Calculated properties

slab model of the tetragonal HfO2 (100) surface (P42/nmc, free-standing, 8 cation layers), reference cell for hkl: 3.6 × 3.6 × 5.2 Å, adsorbate loading per face: 1 HCl per 37 Å² | r2SCAN+rVV10 (remark: not checked against measurements) | surface stress along the cell's 5.16 Å edge (positive if tensile): -1.23 N/m | surface stress perpendicular to the cell's 5.16 Å edge (positive if tensile): 2.25 N/m | magnitude of the shear surface stress along the cell's 5.16 Å edge: 0.74 N/m